tetragonal rutile SnO$_2$, niobium-for-tin substitution next to a gallium-for-tin substitution (Nb$_{\mathrm{Sn}}$–Ga$_{\mathrm{Sn}}$), charge +1, spin 1/2, about Cs symmetry, nucleus: Sn with 6 O at 2.02 to 2.21 Å, 2.21 Å from the atom with the most spin, mean of 2 alike by r²SCAN on HSE06 geometries (remark: the isotropic part lacks core polarization) → isotropic ¹¹⁹Sn hyperfine coupling a 117 MHz, axial ¹¹⁹Sn hyperfine coupling b (A∥ = a + 2b) 5.17 MHz